{"formula": "Mo on W's site beside an adatom of H in free-standing monolayer 2H-WSe2", "xc": "r2SCAN+rVV10", "remark": "the same atoms are lower as another defect; a lower bound, as the guest's own compounds aren't counted; not checked against measurements", "formation energy when neutral (W-rich, with Mo from bcc Mo and H from H2 gas) [eV]": 1.36, "formation energy when neutral (Se-rich, with Mo from bcc Mo and H from H2 gas) [eV]": -0.26}
{"formula": "S adatom on a freestanding 1T-phase HfS2 monolayer", "xc": "HSE06", "remark": "not checked against measurements", "formation energy when neutral (from α-S) [eV]": 0.90, "formation energy when neutral (Hf-rich) [eV]": 3.56, "formation energy when neutral (S-rich) [eV]": 0.90}
{"formula": "Mo on S's site in free-standing monolayer MoS2 (2H) under 4% biaxial tension", "xc": "r2SCAN+rVV10", "remark": "not checked against measurements", "formation energy when neutral (from bcc Mo and α-S) [eV]": 5.16, "formation energy when neutral (Mo-rich) [eV]": 3.85, "formation energy when neutral (S-rich) [eV]": 7.79}
{"formula": "an adatom of Al on free-standing monolayer GaSe", "xc": "HSE06", "remark": "not checked against measurements", "formation energy when neutral (from fcc Al) [eV]": 2.77}
{"formula": "single F adatom on a suspended Sb monolayer with the buckled hexagonal structure", "xc": "r2SCAN+rVV10", "remark": "not checked against measurements", "formation energy when neutral (from F2 gas) [eV]": -2.26}
{"formula": "NH on S's site in free-standing monolayer 2H-WS2", "xc": "HSE06", "remark": "a lower bound, as the guest's own compounds aren't counted; not checked against measurements", "formation energy when neutral (W-rich, with N from N2 gas and H from H2 gas) [eV]": -1.24, "formation energy when neutral (S-rich, with N from N2 gas and H from H2 gas) [eV]": 0.13}
{"formula": "oxygen ad-atom on a free-standing WSi2N4 sheet one layer thick", "xc": "r2SCAN+rVV10", "remark": "not checked against measurements", "formation energy when neutral (from O2 gas) [eV]": 0.46}
{"formula": "Ga-substitutional Sb in freestanding ML GaS", "xc": "rev-vdW-DF2", "remark": "a lower bound, as the guest's own compounds aren't counted; not checked against measurements", "formation energy when neutral (Ga-rich, with Sb from solid Sb) [eV]": 2.60, "formation energy when neutral (S-rich, with Sb from solid Sb) [eV]": 1.32}
{"formula": "Te adsorbed on free-standing single-layer 2H-MoTe2", "xc": "rev-vdW-DF2", "remark": "not checked against measurements", "formation energy when neutral (from solid Te) [eV]": 1.17, "formation energy when neutral (Mo-rich) [eV]": 1.43, "formation energy when neutral (Te-rich) [eV]": 1.17}
{"formula": "substitutional defect Hf_Zr in an unsupported 1T-ZrS2 sheet one monolayer thick", "xc": "rev-vdW-DF2", "remark": "a lower bound, as the guest's own compounds aren't counted; not checked against measurements", "formation energy when neutral (Zr-rich, with Hf from hcp Hf) [eV]": -0.01, "formation energy when neutral (S-rich, with Hf from hcp Hf) [eV]": -4.71}
{"formula": "substitutional defect P_Se in an unsupported 1T-PtSe2 sheet one monolayer thick", "xc": "rev-vdW-DF2", "remark": "a lower bound, as the guest's own compounds aren't counted; not checked against measurements", "formation energy when neutral (Pt-rich, with P from black P) [eV]": 0.39, "formation energy when neutral (Se-rich, with P from black P) [eV]": 0.83}
{"formula": "Mo-substitutional Zn in freestanding ML 2H-MoSe2", "xc": "rev-vdW-DF2", "remark": "a lower bound, as the guest's own compounds aren't counted; not checked against measurements", "formation energy when neutral (Mo-rich, with Zn from hcp Zn) [eV]": 4.51, "formation energy when neutral (Se-rich, with Zn from hcp Zn) [eV]": 2.66}
{"formula": "O on Se's site in free-standing monolayer 1T-HfSe2", "xc": "HSE06", "remark": "a lower bound, as the guest's own compounds aren't counted; not checked against measurements", "formation energy when neutral (Hf-rich, with O from O2 gas) [eV]": -4.90, "formation energy when neutral (Se-rich, with O from O2 gas) [eV]": -2.58}
{"formula": "vacancy of In beside a vacancy of Se in free-standing monolayer InSe", "xc": "r2SCAN+rVV10", "remark": "not checked against measurements", "formation energy when neutral (from solid In and solid Se) [eV]": 4.10, "formation energy when neutral (In-rich) [eV]": 2.91, "formation energy when neutral (Se-rich) [eV]": 2.91}
{"formula": "Ge on B's site beside a vacancy of N in free-standing monolayer h-BN", "xc": "HSE06", "remark": "not checked against measurements", "formation energy when neutral (from diamond-structure Ge, α-B and N2 gas) [eV]": 8.42}
{"formula": "O2 on Se's site in free-standing monolayer PdSe2 (pentagonal)", "xc": "rev-vdW-DF2", "remark": "a lower bound, as the guest's own compounds aren't counted; not checked against measurements", "formation energy when neutral (Se-rich, with O from O2 gas) [eV]": -0.75, "formation energy when neutral (Pd-rich, with O from O2 gas) [eV]": -0.94}
{"formula": "substitutional defect Cr_Zr in an unsupported 1T-ZrSe2 sheet one monolayer thick", "xc": "rev-vdW-DF2", "remark": "depends on the cell's size; not checked against measurements", "formation energy when neutral (from bcc Cr and hcp Zr) [eV]": 3.10}
{"formula": "single-atom Mo adsorbate on the S face of unsupported Janus 2H MoSSe monolayer", "xc": "r2SCAN+rVV10", "remark": "the same atoms are lower as another defect; not checked against measurements", "formation energy when neutral (from bcc Mo) [eV]": 4.58}
{"formula": "Si on Sn's site in free-standing monolayer 1T-SnS2", "xc": "r2SCAN+rVV10", "remark": "not checked against measurements", "formation energy when neutral (from diamond-structure Si and α-Sn) [eV]": 0.04}
{"formula": "Si-substitutional Mo in freestanding ML MoSi2N4", "xc": "HSE06", "remark": "not checked against measurements", "formation energy when neutral (from bcc Mo and diamond-structure Si) [eV]": 4.53}
{"formula": "substitutional defect Ru_Pt in an unsupported 1T-PtS2 sheet one monolayer thick", "xc": "r2SCAN+rVV10", "remark": "not checked against measurements", "formation energy when neutral (from hcp Ru and fcc Pt) [eV]": 1.01}